Simulation summary

Within GLLB-SC, AuAlTe2 (Ibam) is found to have a calculated excess of the least direct gap over the band gap in GLLB-SC of 0.00 eV.